DFT results

Within HSE06, BeAl2SiN4 (space group I-4) is found to have a magnetic moment of 0.0 Bohr magnetons per atom.
BaRh2Si2 (space group #14) was studied in r2SCAN, where its shear modulus of elasticity equals 44 GPa and its Young's modulus equals 116 GPa.
ScMn2SiC (space group Cmcm) was studied in r2SCAN, where its maximum local magnetic moment equals 1.57 Bohr magnetons, its saturation magnetisation μ_0M_s equals 0.60 T, its absolute spin polarisation at the Fermi level equals 6 % and its energy advantage of parallel spin alignment over the best alternative arrangement equals 21 meV per magnetic atom.
Within r²SCAN+rVV10, BaAuSn (space group #44) is found to have a formation energy of -0.8 eV per atom.
Li8SrAl4 (space group #139) was studied in r2SCAN, where its shear modulus of elasticity equals 20 GPa and its Young's modulus equals 49 GPa.
Within r²SCAN+U, CsNiCrF6 (space group #74) (remark: the magnetic order is undecided) is found to have a maximum local magnetic moment of 2.39 Bohr magnetons, a saturation magnetisation μ_0M_s of 0.00 T and an energy advantage of parallel spin alignment over the best alternative arrangement of -6 meV per magnetic atom.
Within r²SCAN+rVV10, PbBi2Se4 (space group #166) is found to have an incompressibility of 37 GPa.
Within strained cells' stresses (r²SCAN+U), PbCu2O2 (space group #15) (temperature: 600, bands: hse06, carriers: holes, doping: 19) is found to have a longitudinal elastic modulus (AMSET input) of 83 GPa.
Within r2SCAN, HfNiAu (space group #107) is found to have a formation energy of -0.6 eV per atom.
NaAuIn2 (space group Cmcm) was studied in the Boltzmann equation for a metal (on r²SCAN's electron-phonon coupling, with PBEsol's spin-orbit correction), where its electron MFP at 300 K (r²SCAN, incl. SOC correction if any) equals 10.6 nm, its r2SCAN electron-phonon resistivity at 300 K, SOC-corrected where applicable equals 19.81 μΩ·cm, its r2SCAN resistivity of a square wire of width 8 nm at 300 K, including any spin-orbit correction equals 37.7 μΩ·cm, its electron mean free time in the Drude model at 300 K equals 11.8 fs, its resistivity anisotropy ρ_max/ρ_min (r2SCAN, with any spin-orbit correction) equals 2.13 and its electrical resistivity due to phonon scattering at 300 K in the direction of highest conductivity (r²SCAN plus any spin-orbit coupling correction) equals 16.30 μΩ·cm.
FeNbTe3 (space group #11) (non-spin-polarized) was studied in r2SCAN, where its crystallographic density Dx equals 6.62 g/cm3, its E_coh per atom equals 3.77 eV per atom and its density of states at the Fermi level equals 0.482 per eV per atom.
Within HSEsol, AgCuInGaTe4 (space group #82) is found to have a theoretical minimum direct band gap of 1.11 eV, a theoretical electronic band gap Eg with SOC included of 0.87 eV, a crystallographic density Dx of 6.09 g/cm3 and an E_hull (compound itself excluded from the hull) of 5 meV atom⁻¹.